Computed values

When InVO2 (C2/m) is calculated with r2SCAN+U, the quadrupole coupling size (V) is 9.39 MHz, the highest NQR line (V) is 1.92 MHz, the field gradient Vzz (O) is 3.49 ×10²¹ V/m², the field gradient's asymmetry (O) is 0.32, the quadrupole coupling size (O) is 2.16 MHz and the highest NQR line (O) is 0.636 MHz.
When monoclinic Cs2RbTl3Cl6 (C2/m) is calculated with r2SCAN+rVV10, the electron density of states mass is 0.51 m_e, the effective density of conduction states at 300 K is 9.2e+18 per cm³, the distance to the next conduction band is 0.57 eV, the hole mass is 3.0 m_e, the hole density of states mass is 6.3 m_e and the effective density of valence states at 300 K is 4e+20 per cm³.
When orthorhombic Hf3PdPt2ZnIn2 (Amm2) is calculated with r2SCAN, the electrons per atom (filled shells, Hf 5d) is 3.0, the band centre from the Fermi level (filled shells, Hf 5d) is -2.78 eV, the electrons per atom (filled shells, Pd 4d) is 9.3, the band centre from the Fermi level (filled shells, Pd 4d) is -3.75 eV, the electrons per atom (filled shells, Pt 5d) is 8.8 and the band centre from the Fermi level (filled shells, Pt 5d) is -4.17 eV.
When monoclinic SrPt2InSb (P21/m) is calculated with HSE06, the calculated band gap is 0.00 eV.
When tetragonal Zr2Ru5GaSi2 (P4/mbm) is calculated with r2SCAN, the interband ε2 (0.5 eV) is 25, the interband ε2 (0.75 eV) is 10, the interband ε2 (1 eV) is 8.7, the interband ε2 (1.25 eV) is 16, the interband ε2 (1.5 eV) is 24 and the interband ε2 (2 eV) is 23.
We ran r2SCAN on Ag2IrO4 (C2/m) and found that its elastic constant (C46) is -5.7 GPa.
We ran r2SCAN+SOC on MgSbO2Cl (P21/m) and found that its r2SCAN gap with the coupling is 3.65 eV.
When taaffeite (Mg3BeAl8O16) is calculated with r2SCAN, the r2SCAN gap without the coupling is 6.36 eV.
We ran r2SCAN+U on orthorhombic MnV2O5 (Cmcm) and found that its mean Bader charge (Mn) is 1.63 e, its mean Bader charge (V) is 2.18 e and its mean Bader charge (O) is -1.20 e.
When orthorhombic MoF5 (Pbcm) is calculated with r2SCAN+U+rVV10, the shear modulus is 9.5 GPa, the Young's modulus is 23.7 GPa, the Poisson ratio is 0.24, the density is 3.64 g/cm³, the hydrostatic bulk modulus is 14.8 GPa and the universal anisotropy index is 0.70. Experiment gives MoF5 (monoclinic, C2/m) a density of 3.5 g/cm³ (298 K).
When trigonal Pd9Au2Bi4 (P-3m1) is calculated with r2SCAN, the resistivity times mean free path along worst axis is 32.0 ×10⁻¹⁶ Ω m².
When monoclinic Cs4CuP2Cl12 (C2/m) is calculated with r2SCAN+rVV10, the electron mass (at 5° from [101]) is 4.5 m_e and the electron mass (along b) is 5.2 m_e.
We ran r2SCAN+U on CsBa2Cr2F11 (I4/mmm) and found that its Curie Weiss temperature is -40 K.
We ran r2SCAN+rVV10 on hexagonal SnBr2 (P63/m) and found that its mean electron mass is 0.65 electron masses.
We ran r2SCAN on monoclinic LiTl2US4 (P2/m) and found that its distance to the next valence band of its spin is 0.03 eV.
We ran r2SCAN+rVV10 on orthorhombic SrIn2S4 (Fddd) and found that its mean electron mass is 0.30 electron masses.
We ran HSE06 on Al3CrO6 (Pc) and found that its sizes of the largest moments within atomic spheres (Cr) is 2.44 μB.
We ran r2SCAN+rVV10 on SbSe (P-3m1) and found that its shear modulus is 20.7 GPa, its Young's modulus is 51.7 GPa, its Poisson ratio is 0.25, its density is 5.94 g/cm³, its hydrostatic bulk modulus is 29.1 GPa and its universal anisotropy index is 2.3.
We ran HSE06 on monoclinic CaV2O6 (C2/m) and found that its calculated least direct gap is 4.53 eV and its calculated band gap with spin-orbit coupling is 4.51 eV.
We ran r2SCAN on cubic NiPd2Cu (Fm-3m) and found that its interband ε2 (0.5 eV) is 62, its interband ε2 (0.75 eV) is 32, its interband ε2 (1 eV) is 49, its interband ε2 (1.25 eV) is 49, its interband ε2 (1.5 eV) is 34 and its interband ε2 (2 eV) is 19.
We ran r2SCAN on tetragonal Sc2MgTiO (P4/mmm) and found that its interband ε2 (3 eV) is 12 and its interband ε2 (5 eV) is 6.9.
When rhombohedral K2CaSnBr6 (R3) is calculated with r2SCAN+rVV10, the calculated least direct gap with spin-orbit coupling is 3.52 eV.
We ran r2SCAN on tetragonal Fe2AuAl (I4/mmm) and found that its mean Bader basin volume (Fe) is 12.5 Å³, its mean Bader basin volume (Au) is 22.9 Å³ and its mean Bader basin volume (Al) is 7.4 Å³.
We ran r2SCAN on orthorhombic Ba2NiH6 (Cmce) and found that its field gradient Vzz (Ba) is -0.35 ×10²¹ V/m², its field gradient's asymmetry (Ba) is 0.34, its quadrupole coupling size (Ba) is 1.98 MHz, its highest NQR line (Ba) is 1.01 MHz, its field gradient Vzz (Ni) is 1.86 ×10²¹ V/m² and its field gradient's asymmetry (Ni) is 0.50.
When rhombohedral Mg3Pd4Bi (R-3m) is calculated with r2SCAN (remark: metallic, and in good metals electrons carry most of the heat), the bulk over shear modulus is 3.25, the longitudinal sound speed is 4.09 km/s, the transverse sound speed is 1.91 km/s, the mean sound speed is 2.15 km/s, the Debye temperature is 249 K and the minimum lattice thermal conductivity is 0.67 W/(m K).
When Y2Au2Sn (P42/mnm) is calculated with r2SCAN, the reflectance (450 nm) is 57 %, the reflectance (550 nm) is 60 %, the reflectance (633 nm) is 61 % and the reflectance (650 nm) is 60 %.
We ran r2SCAN on ThGa (Pnma) and found that its reflectance (450 nm) is 61 %, its reflectance (550 nm) is 60 %, its reflectance (633 nm) is 59 % and its reflectance (650 nm) is 59 %.
We ran r2SCAN on rhombohedral LaCo2Zn (R-3m) and found that its volume is 19.2 Å³ per atom.
We ran r2SCAN on monoclinic Sr2RhIrO6 (C2/m) and found that its states at the Fermi level per eV per atom of its element (Sr 4d) is 0.013, its states at the Fermi level per eV per atom of its element (Rh 4d) is 0.81, its states at the Fermi level per eV per atom of its element (Ir 5d) is 0.33 and its states at the Fermi level per eV per atom of its element (O 2p) is 0.15.
When tetragonal BiRhRuO6 (P42nm) is calculated with r2SCAN, the sizes of spin moments (with spin-orbit coupling, Ru) is 1.03 μB.
We ran r2SCAN on hexagonal DyAgSn (P63mc) and found that its states at Fermi level with spin-orbit coupling is 0.12 per eV per atom.
When tetragonal La5In3 (I4/mcm) is calculated with r2SCAN, the nearest neighbours (In–In) is 3.15 Å, the nearest neighbours (La–La) is 3.15 Å and the nearest neighbours (La–In) is 3.33 Å.